Computed values

Pb3Sn2CdTe6 (C2/m) was studied in PBEsol, where its volume per atom equals 31.5 Å³ per atom.